compound; space group; functional; remark; highest phonon wavenumber at q = 0 (without LO–TO splitting) [cm^-1]
Sr3Al3N5; P-1; DFT-r2SCAN; without LO-TO splitting; 794
SrCa3O4; R-3m, No. 166; DFT-r2SCAN; without LO-TO splitting; 525
CaHf(BO3)2; R-3, No. 148; PBE0; without LO-TO splitting; 1268
Mg2GaSbN4; Pmn2_1, No. 31; DFT-r2SCAN; without LO-TO splitting; 710